CH3N(CH3)CHC(CH3)O on Al/Cu-terminated η2-CuAl(001) (axis setting b < c < a) by rev-vdW-DF2 (remark: this method missed its lab check) => ΔEf [CH4(g)/H2O(g)/NH3(g)/H2(g) reference] 3.07 eV
C_Si near the 4H-SiC(11-20)/SiO2 interface, 2.1 Å into the amorphous SiO2 from interface 2, at a site bonded to 4 O, Fermi level at the VBM of 4H-SiC, against graphite and Si by r2SCAN (remark: one site in one model; not converged with the cell's size; not checked against measurements) => formation energy for a defect charge of +2 6.77 eV